DFT (LDA) run on CuSn6Sb2 (space group P-62m) (remark: doubtful: it includes the strain energy of another functional's geometry) finished: ΔHf = 0.06 eV/atom
rVV10 run on C₁₇H₁₀N₅O₈Se₄ (space group P1̄) finished: ΔHf = -0.13 eV/atom
RPA@r²SCAN run on CaB2O3F2 (space group P31m) finished: ΔHf = -3.14 eV/atom
WC run on GaNi₃ (space group I4/mmm) (remark: doubtful: it includes the strain energy of another functional's geometry) finished: ΔHf = -0.30 eV/atom
SevenNet-l3i5 (machine-learned potential) run on GaKSiS₄ (space group C2) finished: ΔHf = -0.85 eV/atom
PBE+U run on Sr5Co2TaO10 (space group P1) finished: ΔHf = -2.76 eV/atom
TM run on CdMgSe₂ (space group I4̄2d) finished: ΔHf = -0.88 eV/atom
DFT-PBEsol run on ZnAu₆La₂ (space group P3̄m1) finished: ΔHf = -0.59 eV/atom
MACE-MPA-0 (machine-learned potential) run on Ti2Nb3CrN6 (space group P3m1) finished: ΔHf = -1.14 eV/atom
DFT-PBEsol run on Fe3Co4Mn3 (space group P3m1) finished: ΔHf = -0.01 eV/atom
DFT (LDA) run on Ru₂CoSb (space group Fm3̄m) finished: ΔHf = 0.17 eV/atom
PET-OMAD-S (machine-learned potential) run on WMoTa₂S₈ (space group Pmm2) (remark: doubtful: it includes the strain energy of another functional's geometry) finished: ΔHf = -1.04 eV/atom
PET-OMAD-S (machine-learned potential) run on LaPdSn2 (space group Pnma) finished: ΔHf = -0.81 eV/atom
PET-OMat-S (machine-learned potential) run on MoCo3NiSi7 (space group Pmm2) finished: ΔHf = -0.36 eV/atom
WC run on Ga₂AsBi (space group I4̄2d) finished: ΔHf = -0.12 eV/atom
DFT-PBEsol run on Sn₆Ge₇Si₃ (space group Pm) finished: ΔHf = 0.10 eV/atom